First-principles data

crystal, space group, theory, vacuum level difference across the freestanding monolayer [eV]
Sb3AsTe6, P21/m, r²SCAN+D4, 0.00
ScInTe3, Cmc21, rev-vdW-DF2, 0.00
AlAsO3, R-3, r²SCAN+D4, 0.00
WNCl3, P-1, r²SCAN+D4, 0.00